1. In₂Ga₃Al₃N₈ (Pm, No. 6), -3% (001) biaxial strain, out-of-plane dimension fixed: DFT-r2SCAN electron effective mass m* 0.24 m₀
2. Zn3WN4 (Pmc21): DFT-PBEsol (remark: doubtful) electron effective mass m* 0.87 m₀
3. La₂YLuO₆ (P3m1, No. 156): DFT-PBEsol electron effective mass m* 1.03 m₀
4. W₂MoO₉ (Cmmm, No. 65), under biaxial strain of +0.8% in the (100) plane: DFT-PBE (remark: doubtful: the gap is so narrow that the bands may be inverted) electron effective mass m* 0.23 m₀
5. ordered Ga₀.₅Al₀.₅Sb (P3m1, No. 156): PBE+D3 electron effective mass m* 0.05 m₀
6. Sb₂WO₆ (Aea2, No. 41), under biaxial strain of +4.5% in the (010) plane: DFT-PBEsol (remark: doubtful) electron effective mass m* 1.13 m₀
7. KBiGe₂O₆ (I4̄2m, No. 121), at the lattice parameters of KBiHf₂O₆: DFT-r2SCAN electron effective mass m* 2.18 m₀
8. KScSn₂O₆ (Amm2, No. 38): DFT-PBEsol electron effective mass m* 0.23 m₀
9. ordered Sc₀.₆₂₅Al₀.₃₇₅N (R3̄m, No. 166), pressure: 4 GPa: DFT-r2SCAN electron effective mass m* 0.35 m₀
10. Al₂Ga₆Te₃Se₃S₂ (Pm, No. 6), pressure: 6 GPa: GLLB-SC electron effective mass m* 0.49 m₀
11. AgGaSeTe (Cc), +2.4% biaxial strain in the (001) plane: PW91 (remark: doubtful: the gap is so narrow that the bands may be inverted) electron effective mass m* 0.04 m₀
12. HfZrTiSiO₈ (I4̄m2, No. 119), under biaxial strain of +1% in the (110) plane: DFT-PBE electron effective mass m* 1.72 m₀
13. YTaBr₇F (P1, No. 1): PBE+D3(BJ) (remark: doubtful) electron effective mass m* 2.96 m₀
14. SrSnS₃ (Pnma, No. 62), uniaxially strained by +4.5% along [100], zero transverse strain: DFT-PBEsol electron effective mass m* 0.56 m₀
15. Na₂TiMoO₆ (R3, No. 146), +3% (0001) biaxial strain, out-of-plane dimension fixed: rev-vdW-DF2 electron effective mass m* 1.56 m₀
16. Li₆AsPO₈ (P23, No. 195): vdW-DF electron effective mass m* 0.70 m₀